## initially bare TiN(100), then modified (N replaced by 2 O: 5.6 per nm²), recoil ejection of O from the surface, kick along the outward normal to the O atom, which has 2 O-Ti bonds to the surface and lies 0.02 Å below the highest atom, 0.71 nm² cell at 0 K, one trajectory after a recoil of 11.93 eV
r2SCAN molecular dynamics results
normal kinetic energy of the O atom at 4.6 fs: 10.31 eV
normal kinetic energy of the O atom at 9.68 fs: 8.04 eV
normal kinetic energy of the O atom at 14.42 fs: 6.45 eV
normal kinetic energy of the O atom at 20.62 fs: 5.23 eV
normal kinetic energy of the O atom at 27.34 fs: 4.09 eV
normal kinetic energy of the O atom at 34.65 fs: 3.20 eV

## bare (1̄11)-oriented monoclinic HfO₂ surface, recoil ejection of O from the surface, PKA: O with 3 O–Hf bonds to the surface, depth from topmost atom: 0.46 Å, E_PKA = 10.77 eV, direction: outward normal, cell: 1.31 nm², temperature: 0 K, one trajectory
r2SCAN molecular dynamics results
normal kinetic energy of the O atom at 4.81 fs: 9.59 eV
normal kinetic energy of the O atom at 10.15 fs: 6.87 eV
normal kinetic energy of the O atom at 15.52 fs: 4.47 eV
normal kinetic energy of the O atom at 23.76 fs: 2.64 eV
normal kinetic energy of the O atom at 33.86 fs: 1.93 eV
normal kinetic energy of the O atom at 43.55 fs: 1.48 eV

## pristine W(110) after an uptake of 4.7 O atoms nm⁻², recoil ejection of O from the surface, PKA: O with 3 O–W bonds to the surface, depth from topmost atom: 0.01 Å, E_PKA = 7.779 eV, direction: outward normal, cell: 0.85 nm², temperature: 0 K, one trajectory
r2SCAN molecular dynamics results
normal kinetic energy of the O atom at 5.76 fs: 6.12 eV
normal kinetic energy of the O atom at 12.83 fs: 3.31 eV
normal kinetic energy of the O atom at 22.98 fs: 1.55 eV
normal kinetic energy of the O atom at 34.59 fs: 0.92 eV
normal kinetic energy of the O atom at 52.06 fs: 0.57 eV

## bare α-Al2O3(0001), recoil ejection of O from the surface, PKA: O with 3 O–Al bonds to the surface, depth from topmost atom: 0.14 Å, E_PKA = 14.14 eV, direction: outward normal, cell: 1.37 nm², temperature: 0 K, one trajectory
r2SCAN molecular dynamics results
normal kinetic energy of the O atom at 39.6 fs: 2.97 eV
normal kinetic energy of the O atom at 47.93 fs: 2.29 eV
normal kinetic energy of the O atom at 58.55 fs: 1.77 eV
normal kinetic energy of the O atom at 69.98 fs: 1.48 eV
normal kinetic energy of the O atom at 81.94 fs: 1.32 eV

## α-cristobalite SiO2(101) with 4.9 single silanols per nm², recoil ejection of O from the surface, PKA: O with 2 O–Si bonds to the surface, depth from topmost atom: 1.50 Å, E_PKA = 12.07 eV, direction: outward normal, cell: 1.63 nm², temperature: 0 K, one trajectory
r2SCAN molecular dynamics results
normal kinetic energy of the O atom at 4.57 fs: 10.26 eV
normal kinetic energy of the O atom at 9.87 fs: 6.40 eV
normal kinetic energy of the O atom at 15.67 fs: 3.39 eV
normal kinetic energy of the O atom at 26.07 fs: 1.77 eV
normal kinetic energy of the O atom at 38.07 fs: 1.04 eV
normal kinetic energy of the O atom at 53.07 fs: 0.61 eV